Computed values

RbC4O2N2H3S (C2/m), at 300 K; r2SCAN; frequency ω at which the normalized cumulative κL reaches 50% 56 cm⁻¹; frequency ω at which the normalized cumulative κL reaches 90% 485 cm⁻¹